ScSeS(100) slab in P-1, No. 2, 11.2 Å thick layer / LDA (remark: doubtful: the k-mesh, or the interpolation on it, may be too coarse) / ionization potential: 4.67 eV
ordered Zr0.5Ti0.5Te2 in P2/m, No. 10, Mg on the Ti site, site fraction 1/4 / r2SCAN+rVV10 / length of lattice vector a: 6.603 Å / unit-cell edge length b: 3.938 Å / length of lattice vector c: 6.792 Å / average distance from the impurity site to the 6 nearest atoms: 2.929 Å / per-atom volume change ΔV/V_0: 1.140 %
edgarite (Nb3FeS6) in P6322 / PBEsol+DMFT (remark: doubtful: the result may owe much to the strain of another method's geometry) / maximum long-time d-shell magnetic moment in the paramagnetic phase: 1.210 μ_B / largest instantaneous d-shell moment m_inst: 1.915 μ_B
SnCuPdSc(110) slab in F-43m, No. 216, 4.5 Å thick layer / HSEsol / theoretical band gap: 0.00 eV